First-principles data

r2SCAN+rVV10 predicts that the (100) surface of InGaWO6 (space group P-421m) (7.0 Å film) (remark: doubtful: the cells may differ in a second way, such as a distortion that only some of them made, so their differences needn't come from the stated change) has an ionization energy of 7.90 eV.